With DFT-PBEsol, we obtain for orthorhombic MoW2 in #67 (+3.6% (001) biaxial strain, out-of-plane dimension fixed) a N(E) within ~0.2 eV of EF of 0.523 states/eV per atom.

With DFT-PBE, we obtain for monoclinic NiNb3Si4 in #6 a N(E) within ~0.2 eV of EF of 0.496 states/eV per atom.

With DFT-PBE, we obtain for orthorhombic Mo2W2Ta in #42 (strained +1.5% in shear between [001] and [100]) a N(E) within ~0.2 eV of EF of 0.463 states/eV per atom, an E(ε) − E(0) of 1.249 meV/atom and a stress in shear of 1.622 GPa.

With DFT-PBE, we obtain for ZrTiH2 in Pmmm (+1% biaxial strain in the (010) plane) a N(E) within ~0.2 eV of EF of 0.592 states/eV per atom, an average vF of 2.758 10⁵ m/s, an E(ε) − E(0) of 1.492 meV/atom and an average in-plane stress (tensile positive) of 2.162 GPa.

Calculations on MoCo3 in Pm-3m with DFT-PBE yield a N(E) within ~0.2 eV of EF of 0.822 states/eV per atom, an average vF of 2.380 10⁵ m/s, a spin polarization near the Fermi level of -5.65 % and a maximum atom-resolved spin moment of 0.277 μ_B.

With DFT (LDA), we obtain for cubic CdLi3 in #225 a N(E) within ~0.2 eV of EF of 0.438 states/eV per atom, an average vF of 7.791 10⁵ m/s, a G_Hill of 10.49 GPa, a polycrystalline Young's modulus (Hill) of 28.00 GPa, a C11 of 31.95 GPa and a C12 of 26.40 GPa.

With revPBE, we obtain for cubic vanadium monohydride in #225 (in the NiH lattice) a N(E) within ~0.2 eV of EF of 0.711 states/eV per atom and an average vF of 3.426 10⁵ m/s.

Calculations on tetragonal FeMnCaP2 in #119 (+2% (001) biaxial strain, out-of-plane dimension fixed) with DFT (r2SCAN) yield a N(E) within ~0.2 eV of EF of 0.767 states/eV per atom.

With LAK, we obtain for cubic GaNi2Ru in #225 a N(E) within ~0.2 eV of EF of 0.669 states/eV per atom, an average vF of 4.230 10⁵ m/s, a spin polarization near the Fermi level of -44.07 % and a maximum atom-resolved spin moment of 1.794 μ_B.

With DFT-PBE, we obtain for tetragonal HgMnBa2S4 in #123 (strained +1.5% in shear between [100] and [001]) a N(E) within ~0.2 eV of EF of 0.239 states/eV per atom, a spin polarization near the Fermi level of -71.21 %, a maximum atom-resolved spin moment of 3.656 μ_B, an E(ε) − E(0) of 0.067 meV/atom and a stress in shear of 0.048 GPa.

With LDA+SOC, we obtain for hexagonal AgC6 in #191 a N(E) within ~0.2 eV of EF of 0.128 states/eV per atom.

Calculations on orthorhombic AgPtMo2 in #25 (-3.6% [010] uniaxial strain) with vdW-DF-cx yield a N(E) within ~0.2 eV of EF of 0.543 states/eV per atom.

With r2SCAN+rVV10, we obtain for In2Ga2N3As in P3m1 (remark: doubtful: the k-mesh, or the interpolation on it, may be too coarse) a N(E) within ~0.2 eV of EF of 0.156 states/eV per atom.

Calculations on zinc-blende gallium bismuthide with DFT (r2SCAN) yield a N(E) within ~0.2 eV of EF of 0.080 states/eV per atom.

Calculations on hexagonal Ta2CN in #187 (-1.2% [0001] uniaxial strain) with SCAN yield a N(E) within ~0.2 eV of EF of 0.456 states/eV per atom, an average vF of 4.311 10⁵ m/s, an E(ε) − E(0) of 4.401 meV/atom and a uniaxial normal stress (compression negative) of -10.19 GPa.

With DFT-PBE, we obtain for hexagonal InPtCe in #189 ((0001)-plane biaxial strain: +1%) a N(E) within ~0.2 eV of EF of 1.366 states/eV per atom.

Calculations on WMo2GeSi5 in Cm with DFT (r2SCAN) yield a N(E) within ~0.2 eV of EF of 0.075 states/eV per atom.

With DFT (LDA), we obtain for orthorhombic AgCoSi2 in #31 a N(E) within ~0.2 eV of EF of 0.393 states/eV per atom.

Calculations on monoclinic PtIrS2Te2 in #8 ((001)-plane biaxial strain: -0.75%) with DFT (LDA) yield a N(E) within ~0.2 eV of EF of 0.276 states/eV per atom, an E(ε) − E(0) of 0.821 meV/atom and an average in-plane stress (tensile positive) of -0.943 GPa.

Calculations on rhombohedral In2B3Sb5 in #160 with DFT-PBEsol yield a N(E) within ~0.2 eV of EF of 0.445 states/eV per atom.

Calculations on hexagonal SnAg in #194 with DFT (r2SCAN) yield a N(E) within ~0.2 eV of EF of 0.356 states/eV per atom, an average vF of 11.58 10⁵ m/s and a total-energy difference E − E_P3m1 of -93.44 meV/atom.

With optB88-vdW, we obtain for rhombohedral silver indium selenide in #166 (uniaxially strained by +2.4% along [1-100], zero transverse strain) a N(E) within ~0.2 eV of EF of 0.380 states/eV per atom, an average vF of 4.061 10⁵ m/s, an E(ε) − E(0) of 3.898 meV/atom and a uniaxial normal stress (compression negative) of 2.163 GPa.

With GFN1-xTB (tight binding), we obtain for cubic Si7C in #215 ((001)-plane biaxial strain: -1.5%) a N(E) within ~0.2 eV of EF of 0.196 states/eV per atom, an E(ε) − E(0) of 4.230 meV/atom and an average in-plane stress (tensile positive) of -2.377 GPa.

Calculations on cubic palladium in #225 with SCAN yield a N(E) within ~0.2 eV of EF of 2.032 states/eV per atom and an average vF of 2.971 10⁵ m/s.